Computed values

YAG (Y3Al5O12), Fe_Al, on the 24d site with 4 O neighbours at a mean 1.77 Å / DD-RSH-CAM / distance between Fe and its nearest neighbor O in the -1 charge state: 1.96 Å / off-centre displacement of the Fe atom at charge -1: 0.00 Å
o-HfO2 (space group No. 29), Fe_Hf / HSE06 hybrid DFT (remark: this charge state isn't settled) / distance between Fe and its nearest neighbor O in the -2 charge state: 2.06 Å / off-centre displacement of the Fe atom at charge -2: 0.15 Å / distance between Fe and its nearest neighbor O in the -4 charge state: 1.92 Å / off-centre displacement of the Fe atom at charge -4: 1.04 Å
LiNbO3-type LiTaO3, Fe_Li / r2SCAN meta-GGA / distance between Fe and its nearest neighbor O in the 0 charge state: 2.06 Å / off-centre displacement of the Fe atom at charge 0: 0.30 Å / distance between Fe and its nearest neighbor O in the -1 charge state: 2.15 Å / off-centre displacement of the Fe atom at charge -1: 0.38 Å
PbZrO3 (space group Pbam), Fe on Zr's site / HSE06 hybrid DFT / distance between Fe and its nearest neighbor O in the -2 charge state: 2.03 Å / off-centre displacement of the Fe atom at charge -2: 0.07 Å / distance between Fe and its nearest neighbor O in the -4 charge state: 2.00 Å / off-centre displacement of the Fe atom at charge -4: 0.53 Å